Crystal  System  Functional  Remark  E_b (positive if bound) relative to an isolated NH radical at fixed charge +1 [eV]  E_b (positive if bound) relative to an isolated NH radical at fixed charge 0 [eV]  Binding energy (positive if bound) relative to a free NH radical (Fermi level at the VBM of monolayer MoS2) [eV]  Binding energy (positive if bound) relative to a free NH radical (Fermi level at mid-gap of monolayer MoS2) [eV]  Binding energy (positive if bound) relative to a free NH radical (Fermi level at the CBM of monolayer MoS2) [eV]
interfacial S-vacancy–NH complex at the a-HfO2/1L-MoS2 interface  within 1L MoS2, 1.5 Å away from interface no. 1  HSE06+D3(BJ)  one site in one model; the passivant doesn't stay bonded at the defect; includes a wider rearrangement of the stack; not checked against measurements  7.23  6.81  7.43  6.81  5.99